PBEsol run on Cd2Zn3S4Te in R3m finished: lowest Γ-point phonon frequency excluding acoustic modes (imaginary reported as negative) = 19.11 cm⁻¹
PBEsol run on MgScTi in I4mm finished: lowest Γ-point phonon frequency excluding acoustic modes (imaginary reported as negative) = 191.5 cm⁻¹, ρab (phonon-limited, 300 K) = 29.53 μΩ-cm, 300 K lattice-scattering resistivity along c = 54.60 μΩ-cm, electron-phonon coupling parameter = 0.256, electronic mean free path ℓ at 300 K = 8.805 nm